An O atom (bonded to 3 In; 3.35 Å from the defect) at an O vacancy (charge +2; the missing O was bonded to 3 In; nearest metals In at 2.2 Å, In at 2.3 Å, In at 2.6 Å, Ga at 3.3 Å and Zn at 3.7 Å) in low-density a-InGaZnO₄ (ρ = 4.75 g/cm³) was studied in LAK on r2SCAN geometries (remark: such values missed their lab check; a learned potential made the glass; includes a lasting rearrangement of the glass), where its C_Q(¹⁷O) equals 5.40 MHz.